DFT results

Compound & Symmetry & Case & Method & Remark & Result \\
\hline
Ga$_2$O$_3$ in the amorphous state & - & Ga atom (neighbours O at 1.86, 1.87, 1.88 and 1.88 Å; nearest metal Ga at 3.18 Å; 4.46 Å from the defect) at an O vacancy (charge +1; the missing O was bonded to 3 Ga; nearest metals Ga at 1.7 Å, Ga at 2.0 Å, Ga at 2.8 Å, Ga at 3.1 Å and Ga at 3.4 Å) & HSE06 on r²SCAN geometries & not checked against measurements; a learned potential made the glass; it may ionize in a larger cell; this method's Ga and In couplings were 30 to 70% too small in two measured radicals; the isotropic part lacks core polarization; this form is never the stable one in HSE06 & isotropic ⁶⁹Ga hyperfine coupling 112 MHz; principal ⁶⁹Ga hyperfine value (smallest in size) 110 MHz; principal ⁶⁹Ga hyperfine value (middle in size) 111 MHz; principal ⁶⁹Ga hyperfine value (largest in size) 116 MHz \\
IrAl & Pm-3m & free-standing 1.06 nm thick (110) film, 5 atomic layers, with 7.9 Cl atoms/nm² adsorbed in an ordered layer on the top face & r²SCAN & - & relaxed interlayer spacing (layers 1 and 2 from the top) 2.167 Å; relaxed interlayer spacing (layers 2 and 3 from the top) 2.100 Å; relaxed interlayer spacing (layers 3 and 4 from the top) 2.113 Å \\
B (interstitial) at the C54-TiSi$_2$ (131) twin GB & - & solute coverage 1.37 nm⁻², axes a < b < c & r²SCAN + Landauer transport & this method missed its lab check on pure metals' clean boundaries; may not be converged & specific resistance added to the clean boundary's 0.040 fΩ m²; specific resistance 1.98 fΩ m²; mean electron reflection probability 55.3 %; Landauer conductance per area 0.2789 ×10¹⁵ S/m² \\
Ir(111)-(2×2)-O (θ = 1/4, fcc sites) & - & surface O atom (bonded to Ir, and to C of the adsorbate; 0.7 Å above the adsorbate-free surface's top heavy atom) beside intact adsorbed acetylacetone (enol), surface coverage 0.98 nm⁻² & PBEsol ΔSCF on r²SCAN+rVV10 geometries & its lab check passed, but had no case like this; a bond of the surface opens & core-level O 1s binding energy (from the Fermi level, calibrated to one measured line) 530.29 eV \\
dangling bond of N3≡Ga• type near the SiO$_2$ interface with both polar faces of Al$_{0.25}$Ga$_{0.75}$N & - & 0.6 Å into the Al0.25Ga0.75N from interface 1, the metal face, (0001), of Al0.25Ga0.75N against SiO2, total charge 0, reaction: Ga• + H2O → Ga-OH + H & LC-ωPBE & one path at one site in one model; the released atom ends up bonded, not free; an end point may not be fully relaxed; may include a change elsewhere in the stack; the end is hardly a minimum; the products have a lower arrangement; not checked against measurements & energy of the final state relative to the neutral dangling bond alone and H2O in the gas 0.46 eV \\
amorphous SiO2 with 4.1 OH per nm² & - & C atom (in C11H24HfN3; bonded to 3 H and N; one of 6 alike) of reacted HfCp(NMe2)3 (turned into C11H24HfN3 (with H from the slab, on O)), coverage 0.69 per nm² & r²SCAN ΔSCF on r²SCAN+rVV10 geometries & not checked against measurements; one small patch, and a learned potential made the glass; the surface is metastable, as it has a lower form; other products may be lower & core-level C 1s binding-energy shift (relative to C bonded to 3 H and N in gaseous HfCp(NMe2)3) -0.33 eV; initial-state part of the C 1s shift (relative to C bonded to 3 H and N in gaseous HfCp(NMe2)3) 0.42 eV; final-state (screening) part of the C 1s shift (relative to C bonded to 3 H and N in gaseous HfCp(NMe2)3) -0.75 eV \\
InGaZnO$_4$ in a low-density amorphous state at 5.24 g/cm³ & - & In atom (neighbours O at 2.09, 2.11, 2.16 and 2.34 Å; nearest metal Ga at 3.05 Å; 3.05 Å from the defect) with the most spin in its sphere at an O vacancy holding one H (charge 0; as H on metal; the missing O was bonded to 1 In, 1 Ga and 1 Zn; nearest metals Ga at 1.7 Å, Zn at 1.9 Å, Zn at 2.9 Å, In at 3.1 Å and In at 3.6 Å) & LAK on r²SCAN geometries & not checked against measurements; a learned potential made the glass; it may ionize in a larger cell; the isotropic part lacks core polarization & isotropic ¹¹⁵In hyperfine coupling 4489 MHz; principal ¹¹⁵In hyperfine value (smallest in size) 4420 MHz; principal ¹¹⁵In hyperfine value (middle in size) 4426 MHz; principal ¹¹⁵In hyperfine value (largest in size) 4623 MHz \\
gas-phase dissociative ionization e⁻ + HfH(NMe2)3 → Hf(NMe2)3⁺ + H + 2 e⁻ & - & - & PBE0-D3(BJ)//ωB97X-D3(BJ) & not checked against measurements & thermochemical threshold energy at 0 K 8.65 eV \\
a free-standing (-111) film of 2 cation layers cut from monoclinic (P21/c) ZrO2 & - & in-plane lattice relaxed, with areas as cut, bare & PBEsol on r²SCAN+rVV10 geometries & not checked against measurements & surface energy (mean of both faces) 1.0 J/m2; energy relative to the bulk monoclinic (P21/c) phase 673.8 meV per cation; magnitude of the difference between its faces' vacuum levels 0.00 eV \\
(0001) surface of β-Si$_3$N$_4$ terminated by F (6.0 nm⁻²) and NH (6.0 nm⁻²) & - & etch step (*N)2(*NH)SiF + HF(g) + H2O(g) → (*N)2SiF2···*NH2 + H2O(g) (HF adding across the Si-N back bond (to *NH), with H2O as the proton's relay), 1.50 nm² supercell & r²SCAN+rVV10 & - & length of the new Si-F bond in the product 1.66 Å; length of the new N-H bond in the product 1.02 Å \\
AlCl3 adsorbed on amorphous Al2O3 with 7.2 F per nm² & - & coverage 0.90 per nm², intact & RPA@PBEsol//r²SCAN+rVV10 & not checked against measurements; one small patch, and a learned potential made the glass; counts from the monomer, though the vapour can be largely dimers; the surface is metastable, as it has a lower form; a bond of the surface opens & adsorption energy (negative if bound) -1.75 eV \\
single H atom inserted into amorphous Pd$_{78}$Cu$_6$Si$_{16}$ & - & mean of the supercells, without zero-point correction & PBEsol on rescaled r²SCAN geometries & the same calculation in r2SCAN missed its lab check on diffusion barriers; a lowest site has an imaginary mode, so a lower one may exist; for H in metallic glasses such barriers are mostly above the measured ones; a learned potential made the glass & activation energy of diffusion 0.36 eV \\